## Au2Cu6Zn (C2/m)
r²SCAN results
ratio of absorption cross-section to particle volume for a small sphere suspended in water at wavelengths of 400 to 700 nm: 23 μm²/μm³
ratio of absorption cross-section to particle volume for a small sphere suspended in water at wavelengths of 700 to 1350 nm: 2.2 μm²/μm³

## IrNbPtW (Pmmm)
r²SCAN results
ratio of absorption cross-section to particle volume for a small sphere suspended in water at wavelengths of 400 to 700 nm: 8.8 μm²/μm³
ratio of absorption cross-section to particle volume for a small sphere suspended in water at wavelengths of 700 to 1350 nm: 4.7 μm²/μm³

## AlMn3 (Fm-3m)
r²SCAN results
ratio of absorption cross-section to particle volume for a small sphere suspended in water at wavelengths of 400 to 700 nm: 15 μm²/μm³
ratio of absorption cross-section to particle volume for a small sphere suspended in water at wavelengths of 700 to 1350 nm: 8.9 μm²/μm³

## Y2Rh3Cu (R-3m)
r²SCAN results
ratio of absorption cross-section to particle volume for a small sphere suspended in water at wavelengths of 400 to 700 nm: 14 μm²/μm³
ratio of absorption cross-section to particle volume for a small sphere suspended in water at wavelengths of 700 to 1350 nm: 4.3 μm²/μm³

## Sc3Ga4Al2 (C2/m)
r²SCAN results
ratio of absorption cross-section to particle volume for a small sphere suspended in water at wavelengths of 400 to 700 nm: 12 μm²/μm³
ratio of absorption cross-section to particle volume for a small sphere suspended in water at wavelengths of 700 to 1350 nm: 4.4 μm²/μm³

## AuPt4Se8 (F-43m)
r²SCAN results
ratio of absorption cross-section to particle volume for a small sphere suspended in water at wavelengths of 400 to 700 nm: 12 μm²/μm³
ratio of absorption cross-section to particle volume for a small sphere suspended in water at wavelengths of 700 to 1350 nm: 3.6 μm²/μm³

## As2BaInK2 (Pmc21)
r²SCAN+rVV10 results
ratio of absorption cross-section to particle volume for a small sphere suspended in water at wavelengths of 400 to 700 nm: 11 μm²/μm³
ratio of absorption cross-section to particle volume for a small sphere suspended in water at wavelengths of 700 to 1350 nm: 5.0 μm²/μm³

## C2LaRh (Amm2)
r²SCAN results
ratio of absorption cross-section to particle volume for a small sphere suspended in water at wavelengths of 400 to 700 nm: 13 μm²/μm³
ratio of absorption cross-section to particle volume for a small sphere suspended in water at wavelengths of 700 to 1350 nm: 2.1 μm²/μm³

## GePd5 (C2/m)
r²SCAN results
ratio of absorption cross-section to particle volume for a small sphere suspended in water at wavelengths of 400 to 700 nm: 19 μm²/μm³
ratio of absorption cross-section to particle volume for a small sphere suspended in water at wavelengths of 700 to 1350 nm: 4.6 μm²/μm³

## K3Mg20In14 (Pm-3m)
r²SCAN results
ratio of absorption cross-section to particle volume for a small sphere suspended in water at wavelengths of 400 to 700 nm: 8.7 μm²/μm³
ratio of absorption cross-section to particle volume for a small sphere suspended in water at wavelengths of 700 to 1350 nm: 3.4 μm²/μm³

## AsLa2Ni (Cmcm)
r²SCAN+rVV10 results
ratio of absorption cross-section to particle volume for a small sphere suspended in water at wavelengths of 400 to 700 nm: 17 μm²/μm³
ratio of absorption cross-section to particle volume for a small sphere suspended in water at wavelengths of 700 to 1350 nm: 8.6 μm²/μm³

## CaGe2SrZn2 (P-3m1)
r²SCAN results
ratio of absorption cross-section to particle volume for a small sphere suspended in water at wavelengths of 400 to 700 nm: 16 μm²/μm³
ratio of absorption cross-section to particle volume for a small sphere suspended in water at wavelengths of 700 to 1350 nm: 2.1 μm²/μm³

## TiTa3Ru4 (Pmmm)
r²SCAN results
ratio of absorption cross-section to particle volume for a small sphere suspended in water at wavelengths of 400 to 700 nm: 7.6 μm²/μm³
ratio of absorption cross-section to particle volume for a small sphere suspended in water at wavelengths of 700 to 1350 nm: 6.3 μm²/μm³

## YMgGaSn (Pmmm)
r²SCAN results
ratio of absorption cross-section to particle volume for a small sphere suspended in water at wavelengths of 400 to 700 nm: 15 μm²/μm³
ratio of absorption cross-section to particle volume for a small sphere suspended in water at wavelengths of 700 to 1350 nm: 4.9 μm²/μm³

## Au4GeIn (C2/m)
r²SCAN results
ratio of absorption cross-section to particle volume for a small sphere suspended in water at wavelengths of 400 to 700 nm: 15 μm²/μm³
ratio of absorption cross-section to particle volume for a small sphere suspended in water at wavelengths of 700 to 1350 nm: 3.3 μm²/μm³

## Ga2Ir7Y3 (R-3m)
r²SCAN results
ratio of absorption cross-section to particle volume for a small sphere suspended in water at wavelengths of 400 to 700 nm: 13 μm²/μm³
ratio of absorption cross-section to particle volume for a small sphere suspended in water at wavelengths of 700 to 1350 nm: 3.2 μm²/μm³

## TaCuZnGa (Pmmm)
r²SCAN results
ratio of absorption cross-section to particle volume for a small sphere suspended in water at wavelengths of 400 to 700 nm: 12 μm²/μm³
ratio of absorption cross-section to particle volume for a small sphere suspended in water at wavelengths of 700 to 1350 nm: 7.8 μm²/μm³

## CaGa4Mn3O12 (Im-3)
r²SCAN+U results
ratio of absorption cross-section to particle volume for a small sphere suspended in water at wavelengths of 400 to 700 nm: 1.2 μm²/μm³
ratio of absorption cross-section to particle volume for a small sphere suspended in water at wavelengths of 700 to 1350 nm: 4.3 μm²/μm³

## Al3Zr2 (Fdd2)
r²SCAN results
ratio of absorption cross-section to particle volume for a small sphere suspended in water at wavelengths of 400 to 700 nm: 14 μm²/μm³
ratio of absorption cross-section to particle volume for a small sphere suspended in water at wavelengths of 700 to 1350 nm: 5.0 μm²/μm³

## LaPt9Sr2 (R-3m)
r²SCAN results
ratio of absorption cross-section to particle volume for a small sphere suspended in water at wavelengths of 400 to 700 nm: 15 μm²/μm³
ratio of absorption cross-section to particle volume for a small sphere suspended in water at wavelengths of 700 to 1350 nm: 4.1 μm²/μm³

## Bi2CuLa (P4/nmm)
r²SCAN+rVV10 results
ratio of absorption cross-section to particle volume for a small sphere suspended in water at wavelengths of 400 to 700 nm: 13 μm²/μm³
ratio of absorption cross-section to particle volume for a small sphere suspended in water at wavelengths of 700 to 1350 nm: 6.6 μm²/μm³

## CoRuScSi (F-43m)
r²SCAN results
ratio of absorption cross-section to particle volume for a small sphere suspended in water at wavelengths of 400 to 700 nm: 11 μm²/μm³
ratio of absorption cross-section to particle volume for a small sphere suspended in water at wavelengths of 700 to 1350 nm: 3.4 μm²/μm³

## Ga4YZr (Immm)
r²SCAN results
ratio of absorption cross-section to particle volume for a small sphere suspended in water at wavelengths of 400 to 700 nm: 12 μm²/μm³
ratio of absorption cross-section to particle volume for a small sphere suspended in water at wavelengths of 700 to 1350 nm: 5.0 μm²/μm³

## AuYZn (Pnma)
r²SCAN results
ratio of absorption cross-section to particle volume for a small sphere suspended in water at wavelengths of 400 to 700 nm: 27 μm²/μm³
ratio of absorption cross-section to particle volume for a small sphere suspended in water at wavelengths of 700 to 1350 nm: 4.7 μm²/μm³